DFT results

## monoclinic zirconia, selenium dopant on an oxygen site, charge +1, spin 1/2, on the O site with 3 Zr at a mean 2.09 Å, about C1 symmetry, nucleus: Zr with 6 O at 2.03 to 2.25 Å and 1 Se at 2.95 Å, 2.95 Å from the atom with the most spin
PBEsol on HSE06 geometries results
remark: this charge is never the stable one; the isotropic part lacks core polarization
⁹¹Zr anisotropic hyperfine coupling constant b (A∥ = a + 2b): -2.79 MHz